crystal, space group, system, theory, remark, result
Ti at the Σ5 (310)[001] symmetric tilt grain boundary in fcc Ir, -, "substituting for Ir, 1.07 solute atoms per nm²", PBEsol + SOC + Landauer transport, the same calculation in r2SCAN missed its lab check on pure metals' clean boundaries; may not be converged, specific resistance added to the clean boundary's 0.047 fΩ m²; specific resistance 0.872 fΩ m²; mean electron reflection probability 63.0 %; Landauer conductance per area 0.7223 ×10¹⁵ S/m²
the second intermediate in the aqueous cleavage of the Ti-N bond of Ti(OOH)(OH)2-NHTi(OH)3 (a cluster model of titanium nitride in peroxide) by H3PO4, -, "3 further explicit waters, etchant at 1 mol/L, a path on which the metal first binds the new group; at this point: with the bond whole and a new group other than water on the metal", ωB97M-V/SMD//B3LYP-D4, -, Ti-N Wiberg bond order (bond to the leaving group) 0.52; intrinsic atomic orbital charge on the central Ti 1.48 e; intrinsic atomic orbital charge on the leaving N -0.93 e
MoO(NH3)Cl3* dissociation to MoO(NH2)Cl3* and H* on the Mo/N termination of β-Mo2N(001), -, -, r2SCAN+rVV10//rev-vdW-DF2, the same calculation in rev-vdW-DF2 missed its lab check, activation barrier from the adsorbed reactant 1.49 eV
the reaction SiBrI2* → SiI2* + Br* on Si-terminated Mo3Si(110), -, -, r2SCAN+rVV10//rev-vdW-DF2, not checked against measurements, reaction energy (each species adsorbed separately) 0.16 eV
gas-phase reaction [Mg(NHMe)2]2 → 2 Mg(NHMe)2, -, -, a collision-limit estimate on CCSD(T)//PBE0-D3(BJ), not checked against measurements, log10 of an upper bound on the high-pressure rate constant in s⁻¹ (200 °C) -9.0; log10 of an upper bound on the high-pressure rate constant in s⁻¹ (300 °C) -4.0; log10 of an upper bound on the high-pressure rate constant in s⁻¹ (400 °C) -0.5
Ge substitutional at the W site of freestanding single-layer 2H-WS2, -, -, r2SCAN+rVV10, not checked against measurements, formation energy when neutral (from diamond-structure Ge and bcc W) 5.38 eV
"hydrogen abstraction from CH3OH* by acac*, yielding CH3O* and Hacac*, on Ru(10-11)", -, "Hacac: acetylacetone (enol), acac: acetylacetonate", rev-vdW-DF2, -, O-H distance in the transition state (breaking bond) 1.19 Å; O-H distance in the transition state (forming bond) 1.23 Å; magnitude of the transition state's imaginary frequency (rigid slab) 577 cm-1; net Bader charge on the adsorbate in the transition state -1.15 e; zero-point correction to the forward barrier -0.08 eV
"TiN(111), with a full layer of F in the places of the next N", -, "reaction F* + HfCl4 → Cl* + HfFCl3, 0.93 nm² cell", RPBE//r2SCAN+rVV10, r2SCAN+rVV10 missed its lab check on barriers, activation barrier (from the adsorbed state) 1.50 eV; transition-state energy (relative to the separated reactants) 1.76 eV
non-crystalline In-Zn oxide of metal composition In:Zn = 1:1, -, "In atom (bonded to 4 O and 1 H; to 5 O without the defect; 1.90 Å from the defect) at interstitial H (charge -1; as H on metal; nearest metals In at 1.7 Å, In at 1.9 Å, In at 2.7 Å, In at 2.8 Å and In at 3.4 Å)", r²SCAN, "not checked against measurements; a learned potential made the glass; usually not the lowest form at this charge; without the cell's charged background, about 0.2 eV higher per unit of positive charge; with the core hole its sign may differ", initial-state In 1s binding-energy shift (relative to its element's mean in the defect-free film) 0.39 eV; initial-state In 1s binding-energy shift (relative to the same atom without the defect) 0.30 eV
product-side complex on the gas-phase ligand-exchange pathway from NbCl5 + Al(CH3)3 to Nb(CH3)Cl4 + Al(CH3)2Cl, -, singlet, PW6B95-D3(BJ)//ωB97X-D3(BJ), not checked against measurements, enthalpy at 298 K relative to the separated reactants -124.7 kJ/mol
decomposition of surface-bound SiI2N(CH3)2 to surface-bound N(CH3)2 and SiI2 on silicon-terminated tetragonal WSi2(112), -, -, optB88-vdW//rev-vdW-DF2, the same calculation in rev-vdW-DF2 missed its lab check, activation barrier from the adsorbed reactant 0.12 eV
bare (111) surface of cubic bixbyite In2O3, -, "Cl atom (in Cl3Hf; bonded to Hf; Cl-Hf 2.37 Å) of the adsorbed product of the step HfCl4 → HfCl3* + Cl*, coverage 0.56 per nm²", HSE06 ΔSCF on r2SCAN+rVV10 geometries, "its lab check passed, but had no case like this; the product may have lower forms", "core-level Cl 2p3/2 binding energy (from the vacuum level of the adsorbate-free surface, calibrated to one measured line) 203.05 eV"
C, Fd-3m, "vacancy complexed with O on a lattice site (V_C–O_C), charge -1, spin 3/2, about Cs symmetry, nucleus: C with 4 C at 1.53 to 1.55 Å, 2.34 Å from the atom with the most spin, mean of 2 alike", HSE, the ground state is unsure, isotropic ¹³C hyperfine coupling a 14.0 MHz; axial ¹³C hyperfine coupling b (A∥ = a + 2b) 1.43 MHz; net spin on the atom (in its Voronoi cell) 0.036 electrons; net s spin on the atom (in its PAW sphere) 0.006 electrons; net p spin on the atom (in its PAW sphere) 0.019 electrons
clean Si(100)-p(2×2) surface with asymmetric dimers, -, "C atom (bonded to H, 2 C and Pt) of intact adsorbed Pt(MeCp)Me3, coverage 0.85 per nm²", r2SCAN+rVV10, "partly dissociated, with a bond stretched by over 18%; at best metastable, as a reacted form is lower", bond length C-H 1.11 Å; shortest bond length C-C 1.37 Å; longest bond length C-C 1.50 Å; bond length C-Pt 2.44 Å; height above the adsorbate-free surface's top heavy atom 2.3 Å
low-cristobalite SiO2(101) (single-silanol coverage: 4.9 nm⁻²), -, "band of the antisymmetric Si-O stretch of O bonded to C and Si (mixed with the skeletal bend at Si bonded to C and three O; one mode per cell) at the reacting site after the step O-H* + Si(nPr)(OMe)3 → O-Si(nPr)(OMe)2* + MeOH, 1.6 nm² cell", rev-vdW-DF2, such values missed their lab check in r2SCAN+rVV10; the product may have lower forms, harmonic wavenumber 772 cm-1
SiH3SiH2 on Si-terminated C54 TiSi2(111) with 10.3 preadsorbed Cl atoms per nm², -, 1.36 nm² cell, r2SCAN+rVV10//rev-vdW-DF2, "the same calculation in rev-vdW-DF2 missed its lab check on clean surfaces; the surface itself rearranges; the layer rearranges into a higher form than its reference, and a lower one may exist; the layer has a lower arrangement that the search missed; may include a further rebuilding of the surface", formation energy (against SiH4(g) and H2(g)) -0.21 eV; change in adsorption energy from the clean surface (positive if weaker) 0.32 eV
elementary step Al(N(CH3)2)F2* → F* + Al(N(CH3)2)F* on the Al termination of Al3Ti(110), -, -, RPBE//rev-vdW-DF2, this method puts whole depositions too far uphill, reaction energy (each species adsorbed separately) 0.46 eV
"aluminum and scandium co-doped monoclinic Hf0.5Zr0.5O2 (P21/c) on 3.12% and 3.12% of cation sites respectively, with 1.56% of O sites vacant for charge compensation", -, "stress-free, one quasi-random Hf15Zr15AlScO63 cell", r2SCAN+rVV10, -, mean Bader charge of Al 2.59 e; mean Bader charge of Hf 2.72 e; mean Bader charge of Zr 2.68 e; mean Bader charge of Sc 2.12 e; mean Bader charge of O -1.36 e
vapor-phase ligand metathesis of HfF4 with SiH2Cl2 giving HfClF3 and SiH2ClF, -, -, transition-state theory with Eckart tunneling on ωB97M-V//ωB97X-D3(BJ), not checked against measurements, "log10 of the rate constant in cm³ molecule⁻¹ s⁻¹ (100 °C, high-pressure limit) -18.0; log10 of the rate constant in cm³ molecule⁻¹ s⁻¹ (200 °C, high-pressure limit) -17.2; log10 of the rate constant in cm³ molecule⁻¹ s⁻¹ (300 °C, high-pressure limit) -16.7; log10 of the rate constant in cm³ molecule⁻¹ s⁻¹ (400 °C, high-pressure limit) -16.3"
decomposition of adsorbed WO(C2H4)Cl3 to adsorbed WOCl3 and adsorbed C2H4 on the W(110) surface, -, -, harmonic transition-state theory on RPBE//rev-vdW-DF2, "a bond is so stretched that an adsorbate may be little more than its pieces; the barrier may be far too high, as the path may not begin at the reactant's lowest pose; only an estimate, as no saddle converged", log10 of the forward rate constant in s⁻¹ (200 °C) 6.7; log10 of the forward rate constant in s⁻¹ (300 °C) 8.2; log10 of the forward rate constant in s⁻¹ (400 °C) 9.3
non-crystalline Ga-Zn oxide of metal composition Ga:Zn = 5:1, -, "Ga atom (neighbours O at 1.88, 1.90 and 1.90 Å; nearest metal Ga at 2.83 Å; 1.98 Å from the defect) with the most spin in its sphere at an O vacancy (charge +1; the missing O was bonded to 3 Ga; nearest metals Ga at 2.0 Å, Ga at 2.4 Å, Ga at 2.5 Å, Ga at 3.1 Å and Zn at 3.5 Å)", LAK on r2SCAN geometries, a learned potential made the glass; this form is never the stable one in HSE06, net s spin on the atom (in its PAW sphere) 0.200 electrons; net p spin on the atom (in its PAW sphere) 0.132 electrons; net d spin on the atom (in its PAW sphere) -0.001 electrons
the gas-phase dissociative electron attachment e⁻ + LaOF → LaF + O⁻, -, -, r2SCAN-D4//ωB97X-D3(BJ), not checked against measurements, thermochemical threshold energy at 0 K 5.86 eV
gas-phase reaction MoOCl3 + SiH4 → Mo(O)HCl2 + SiH3Cl, -, -, transition-state theory on CCSD(T)//PBE0-D3(BJ), not checked against measurements, log10 of the rate per molecule in s⁻¹ under 100 Pa of the co-reactant (200 °C) -3.7; log10 of the rate per molecule in s⁻¹ under 100 Pa of the co-reactant (300 °C) -2.6; log10 of the rate per molecule in s⁻¹ under 100 Pa of the co-reactant (400 °C) -1.9
clean Si(001)-(2×1), -, "reaction SiH2Cl2(g) → SiHCl2* + H* (dissociative adsorption; SiHCl2 goes to the As atom and H to the Si atom) at the two atoms of one dimer (bare Si and bare As), 2.36 nm² cell", RPBE//r2SCAN+rVV10, r2SCAN+rVV10 missed its lab check on barriers, activation barrier (from the adsorbed state) 0.60 eV; transition-state energy (relative to the separated reactants) 0.80 eV; reverse barrier 1.29 eV; overall barrier (largest rise from any state to a later one) 0.80 eV
Ta, P4_2/mnm, Cu in solid solution, RPBE on r2SCAN geometries, the same calculation in r2SCAN missed its lab check, "equilibrium activation energy of diffusion as an interstitial, from its most stable site 3.01 eV"
Sc(Me-amd)2 adsorbed on Sc/Si-terminated ScSi(010) (axes c < a < b), -, "Me-amd: N,N'-dimethylacetamidinate", rev-vdW-DF2, this method missed its lab check; the program warned about an electronic state, "formation energy (against Sc(s), CH4(g), NH3(g) and H2(g)) 3.09 eV"
loss of neutral O2CH from Ca(O2CH)2⁻ to form Ca(O2CH)⁻ in the gas phase, -, -, ωB97M-V//ωB97X-D3(BJ), not checked against measurements, dissociation energy at 0 K 5.19 eV
amorphous Al2O3 with 7.2 OH per nm², -, "reaction Mo(CO)6 → Mo(CO)5* + CO at a full inhibitor layer of pyridine (bound by pyridine → pyridine*; 0.9 per nm²), 1.11 nm² cell, gas at 10 Pa", transition-state theory on HSE06-D3(BJ)//r2SCAN+rVV10, not checked against measurements; one patch of a glass that a learned potential made; the slab has a lower form; with estimated vibrations, "log10 of the net rate per site in s⁻¹, ignoring competing reactions (150 °C) -3.1; log10 of the net rate per site in s⁻¹, ignoring competing reactions (250 °C) -2.6; log10 of the net rate per site in s⁻¹, ignoring competing reactions (350 °C) -2.2"
BHOCH(CH2N(CH3)2)(CH3)* on Cu(111), -, -, rev-vdW-DF2, -, net Bader charge on the adsorbate -0.10 e; work function change on adsorption (one adsorbate per 0.9 nm²) -1.22 eV; highest harmonic wavenumber of the adsorbate 3034 cm-1
interstitial H in amorphous In-Zn oxide (In:Zn = 1:2), -, -, HISS, "a learned potential made the glass; not checked against measurements; leaves out levels buried in the valence band; some of its traps are shallow in r2SCAN, and may ionise in a larger cell", "standard deviation over sites of the filled Kohn-Sham defect level (charge -1, as a hydroxyl beside two trapped electrons) 0.54 eV"
adsorbed H2O on Co/Si-terminated CoSi(100), -, -, r2SCAN+rVV10//rev-vdW-DF2, the same calculation in rev-vdW-DF2 missed its lab check on binding energies; the slab's lower magnetic state isn't used, harmonic free energy of adsorption at 10 Pa (200 °C) 0.27 eV; harmonic free energy of adsorption at 10 Pa (300 °C) 0.49 eV; harmonic free energy of adsorption at 10 Pa (400 °C) 0.71 eV
gaseous c-C5F10, -, name: decafluorocyclopentane, ωB97M-V//ωB97X-D3(BJ), not checked against measurements, anion vertical detachment energy 1.72 eV